Calculated properties

| Crystal | Space group | Theory | Compression modulus [GPa] |
|---|---|---|---|
| Li2RaSnSe4 | I-42m | PET-MAD-S 1.6 (machine-learned potential) | 37 |